Computed values

## monoclinic HfO2, complex of oxygen-site nitrogen and hafnium-site titanium, charge -1, on the O site with 4 Hf at 2.14 to 2.25 Å, atom: N with 1 Ti at 1.94 Å and 3 Hf at 2.16 to 2.25 Å, part of the defect
DFT (r2SCAN) results
ground-state Bader charge of N: -1.59 e

## bare AlN(10-10), surface N atom (bonded to 4 Al; 0.1 Å below the adsorbate-free surface's top heavy atom) beside reacted MoF6 (split into F4Mo (on Al and N) and 2 × F (on Al)), coverage 1.08 per nm²
r2SCAN on r2SCAN+rVV10 geometries results
remark: other products may be lower
Bader charge on N in the ground state: -2.38 e
Bader atomic charge q(N) in the core-hole final state, hole charge counted: -1.75 e

## clean GaN(10-10), surface N atom (bonded to 3 Ga, and to Si of the adsorbate; 0.2 Å above the adsorbate-free surface's top heavy atom) beside reacted SiCl4 (split into Cl3Si (on Ga and N) and Cl (on Ga)), coverage 1.01 per nm²
r2SCAN on r2SCAN+rVV10 geometries results
remark: other products may be lower
Bader charge on N in the ground state: -1.88 e
Bader atomic charge q(N) in the core-hole final state, hole charge counted: -1.51 e

## α-cristobalite SiO2(101) surface with 4.9 single silanol groups per nm², N atom (in C6H20N4Ta; bonded to 2 C and Ta; accepting an H bond from O) of the adsorbed product of the step O-Ta(NMe2)4* + NH3 → O-Ta(NH2)(NMe2)3* + HNMe2 (earlier: Ta(NMe2)5 binds at O-H and loses NMe2 as HNMe2), coverage 0.61 per nm²
r2SCAN on r2SCAN+rVV10 geometries results
remark: the product may have lower forms
Bader charge on N in the ground state: -1.29 e
Bader atomic charge q(N) in the core-hole final state, hole charge counted: -1.20 e
adsorbate's uptake of Bader electrons in response to core ionisation (overstates the charge transfer): 0.14